First-principles data

1. cubic Ba2BiTaO6 [Fm-3m], -0.75% uniaxial strain along [001]: PET-MAD-S 1.6+D3(BJ) (machine-learned potential) lowest Γ-point phonon frequency excluding acoustic modes (imaginary reported as negative) -146.9 cm⁻¹
2. GaN (gallium nitride) [P6$_3$/mmc]: rVV10 lowest Γ-point phonon frequency excluding acoustic modes (imaginary reported as negative) 33.41 cm⁻¹
3. GeSi7 [P-43m], -2% uniaxial strain along [111]: GFN1-xTB (tight binding) lowest Γ-point phonon frequency excluding acoustic modes (imaginary reported as negative) 96.51 cm⁻¹
4. β-silicon carbide, +2.4% uniaxial deformation along [001]: EDIP (force field) lowest Γ-point phonon frequency excluding acoustic modes (imaginary reported as negative) 1052 cm⁻¹